Task: estimate the r2SCAN+rVV10 result for the band of the wag of NH2 bonded to Hf and N (mixed with the bend of OH bonded to Hf and Si; one mode per cell) at the reacting site after the step O-HfCl3* + N2H4 → O-HfCl2(NHNH2)* + HCl (earlier: HfCl4 binds at O-H and loses Cl as HCl) on α-cristobalite SiO2(101) with 4.9 single silanols per nm² (1.6 nm² cell) (remark: not checked against measurements; the product may have lower forms).
Answer: I_IR per cell (E ⊥ surface) 140 km/mol